{"compound": "substrate-free Hf₀.₅Zr₀.₅O₂ film 8 cation layers thick, cut parallel to the (001) plane of the tetragonal P42/nmc crystal", "system": "indexing cell 3.6 × 3.6 × 5.2 Å, alternate-plane Hf/Zr order, substitution per face: 2 × (2 F for one O) per 26 Å²", "method": "one-shot HSE06 on r²SCAN+rVV10 orbitals and geometries", "remark": "not checked against measurements; the film left that phase as it relaxed, and what it became depends on the search; the k-mesh can miss a band edge", "ionisation energy I (mean of top and bottom faces) [eV]": 9.35, "E_vac − E_CBM averaged over both faces [eV]": 3.41, "calculated VBM–CBM gap (counting any surface states) [eV]": 5.9}
{"compound": "M-phase (P21/c) HfO₂ (011) film with 8 layers of metal ions and vacuum on both sides", "system": "NH₃ uptake: 1 per 37 Å² per face", "method": "r²SCAN+rVV10", "remark": "not checked against measurements; sensitive to the arrangement of H; the k-mesh can miss a band edge", "ionisation energy I (mean of top and bottom faces) [eV]": 6.05, "E_vac − E_CBM averaged over both faces [eV]": 1.48, "calculated VBM–CBM gap (counting any surface states) [eV]": 4.6}
{"compound": "slab model of the orthorhombic Pca21 ZrO₂ (111) surface (free-standing, 5 cation layers)", "system": "polar axis: c, adsorbate: O as peroxide, atoms added per face per cell: 1, cell area: 46 Å²", "method": "one-shot HSE06 on r²SCAN+rVV10 orbitals and geometries", "remark": "not checked against measurements; it may have no barrier to the lower form; only metastable; the k-mesh can miss a band edge", "ionization potential (IP) on the positive-polarization side [eV]": 5.98, "ionisation potential at the negatively polarised face [eV]": 7.84, "electron affinity E_vac − E_C on the side with positive bound polarization charge [eV]": 2.59, "electron affinity of the negative polar surface [eV]": 4.46, "calculated VBM–CBM gap (counting any surface states) [eV]": 3.4}